homogeneous gas reaction in which Mo(C₆H₆)(CO)₂ oxidatively adds CH₃OH to afford MoH(C₆H₆)(CH₃O)(CO)₂ by r²SCAN-D4//ωB97X-D3(BJ) (remark: the same calculation in ωB97M-V missed its lab check on transition metals' reaction enthalpies; the path may end in a higher isomer of the product) => reaction enthalpy at 298 K -73.3 kJ/mol
protonolysis reaction Al(CH₃)₂Cl(g) + CH₃CH₂OH(g) → Al(CH₃CH₂O)(CH₃)₂(g) + HCl(g) by ωB97M-V//ωB97X-D3(BJ) => reaction enthalpy at 298 K 27.5 kJ/mol, Gibbs energy of reaction at 100 °C and 1 bar 34.2 kJ/mol, Gibbs energy of reaction at 200 °C and 1 bar 36.6 kJ/mol, Gibbs energy of reaction at 300 °C and 1 bar 39.0 kJ/mol, Gibbs energy of reaction at 400 °C and 1 bar 41.4 kJ/mol
the gas-phase protolysis InF3 + (CH3)3CNH2 → In((CH3)3CNH)F2 + HF by ωB97M-V//ωB97X-D3(BJ) => reaction enthalpy at 298 K 17.4 kJ/mol, Gibbs energy of reaction at 100 °C and 1 bar 24.3 kJ/mol, Gibbs energy of reaction at 200 °C and 1 bar 26.8 kJ/mol, Gibbs energy of reaction at 300 °C and 1 bar 29.3 kJ/mol, Gibbs energy of reaction at 400 °C and 1 bar 31.8 kJ/mol
gas-phase protolysis SiH(N(CH3)2)3 + HBr → SiBr(N(CH3)2)3 + H2 by r²SCAN-D4//ωB97X-D3(BJ) => reaction enthalpy at 298 K -106.8 kJ/mol
protonolysis reaction AlCl₃(g) + CH₃SH(g) → Al(CH₃S)Cl₂(g) + HCl(g) by r²SCAN-D4//ωB97X-D3(BJ) => reaction enthalpy at 298 K 45.4 kJ/mol
the gas-phase ligand exchange B(CH3)3 + GeH4 → BH(CH3)2 + GeH3CH3 by CCSD(T)//ωB97X-D3(BJ) (remark: not checked against measurements) => reaction enthalpy at 298 K 21.6 kJ/mol
the gas-phase protolysis InCl3 + PH3 → In(PH2)Cl2 + HCl by ωB97M-V//ωB97X-D3(BJ) => reaction enthalpy at 298 K 37.6 kJ/mol, Gibbs energy of reaction at 100 °C and 1 bar 33.7 kJ/mol, Gibbs energy of reaction at 200 °C and 1 bar 32.6 kJ/mol, Gibbs energy of reaction at 300 °C and 1 bar 31.4 kJ/mol, Gibbs energy of reaction at 400 °C and 1 bar 30.1 kJ/mol
gas-phase insertion Pt(CH3)3Cp + SiCl2 → Pt(SiCl2CH3)(CH3)2Cp by PW6B95-D3(BJ)//ωB97X-D3(BJ) (remark: the same calculation in ωB97M-V missed its lab check on transition metals' reaction enthalpies) => reaction enthalpy at 298 K -294.9 kJ/mol
vapor-phase conversion of MoO₂(C₂H₅)Br and Zn(C₂H₅)₂ into MoO₂(C₂H₅)₂ and Zn(C₂H₅)Br by exchange of ligands by r²SCAN-D4//ωB97X-D3(BJ) (remark: not checked against measurements) => reaction enthalpy at 298 K -34.2 kJ/mol
vapor-phase abstraction reaction of SiH₃N(CH₃)₂ with bromine atoms producing SiH₃N(CH₂)(CH₃) and HBr by PBE0-D3(BJ)//ωB97X-D3(BJ) => reaction enthalpy at 298 K 11.3 kJ/mol
vapor-phase conversion of PtH₂F₄ and SiH₄ into PtH₃F₃ and SiH₃F by exchange of ligands by ωB97M-V//ωB97X-D3(BJ) (remark: not checked against measurements; a species has a lower, rearranged form; strong spin-orbit coupling is left out) => reaction enthalpy at 298 K 134.7 kJ/mol, Gibbs energy of reaction at 100 °C and 1 bar 125.0 kJ/mol, Gibbs energy of reaction at 200 °C and 1 bar 122.5 kJ/mol, Gibbs energy of reaction at 300 °C and 1 bar 120.1 kJ/mol, Gibbs energy of reaction at 400 °C and 1 bar 117.6 kJ/mol
vapor-phase abstraction reaction of SiH₂I₂ with bromine atoms producing SiHI₂ and HBr by r²SCAN-D4//ωB97X-D3(BJ) => reaction enthalpy at 298 K -20.5 kJ/mol
gas-phase reaction Mo(N(CH3)2)4 + Si(OH)(NH2)3 → Mo(OSi(NH2)3)(N(CH3)2)3 + HN(CH3)2, second reactant: a molecular model of a silanol on nitride; surface modeled: silicon nitride by PBE0-D3(BJ)//ωB97X-D3(BJ) (remark: not checked against measurements; the new group bends back onto the metal, which a surface may not allow) => reaction enthalpy at 298 K -32.6 kJ/mol
homogeneous gas reaction in which Ni(CO)₃ oxidatively adds N₂H₄ to afford Ni(NH₂)₂(CO)₃ by PW6B95-D3(BJ)//ωB97X-D3(BJ) (ωB97X-V for some structures) (remark: the same calculation in ωB97M-V missed its lab check on transition metals' reaction enthalpies; a species has a lower, rearranged form; a species is a high-lying triplet, not what would really form) => reaction enthalpy at 298 K 97.0 kJ/mol
the gas-phase protolysis VCl4 + HCOOH → V(HCOO)Cl3 + HCl by CCSD(T)//ωB97X-D3(BJ) (remark: the same calculation in ωB97M-V missed its lab check on transition metals' reaction enthalpies) => reaction enthalpy at 298 K 15.3 kJ/mol
formation of MoO(OH)BrCl₂ from MoO₂Cl₂ and HBr via gas-phase addition by r²SCAN-D4//ωB97X-D3(BJ) (remark: not checked against measurements) => reaction enthalpy at 298 K -5.8 kJ/mol